Simulation summary

Ba2CuO3 (space group Immm), Bi(Cu), 11.1% Bi / DFT (r2SCAN) (remark: doubtful: the cells may differ in a second way, such as a distortion that only some of them made, so their differences needn't come from the stated change) / density of states within about 0.4 eV of the Fermi level 0.141 states/eV per atom
YZrP2 (10-10) (space group R-3m), 7.7 Å film / DFT (PBEsol) / work function 3.85 eV
SrAgVTe3 (space group P21/m), neutral v(V), 24-atom cell / DFT (r2SCAN) / mean outward shift of the defect site's first shell of neighbours 0.147 Å / largest shift of a host atom 0.255 Å
GdPd2Si2 (space group Fmmm) / HISS / net magnetic moment 1.43 μB per atom
zircon lutetium orthovanadate, Yb(Lu), 1 in 6 / DFT (r2SCAN) (remark: doubtful) / net spin moment of the cell 1 μB / largest spin moment on one atom 0.936 μB
HfRu2Si2 (space group I4/mmm) / DFT (PBEsol) / lowest optical phonon at the zone centre (negative if imaginary) 82.76 cm⁻¹
Ge2STe (110) (space group P21/m), 13.1 Å film / DFT (LDA) / theoretical smallest direct gap 0.784 eV
Cd5Hg3Se6Te2 (space group P1), neutral V(Hg) (next to 4 Se), 32-atom cell, from the pure elements / DFT (PBEsol) / formation energy 2.07 eV
Ca2MgTl4Al2 (space group C2/m) / BEEF-vdW / density of states within about 0.4 eV of the Fermi level 0.431 states/eV per atom
Hf3Cr2FeAu3Si6 (space group F222) / PET-OMat-S (machine-learned potential) / formation energy -0.28 eV per atom
TiPdAu (space group I4mm) / OFR2 / density of states within about 0.2 eV of the Fermi level 0.487 states/eV per atom / mean Fermi velocity 3.844 10⁵ m/s
PdCu2Au4 (space group P4/mmm) / EAM (force field) / energy of mixing from PdAu6 and PdCu6 in the P4/mmm structure -79.17 meV/atom